Formula	Symmetry	Method	V/N [A^3/atom]
orthorhombic GaAl₂N₃	Cmcm, no. 63	PBE	10.5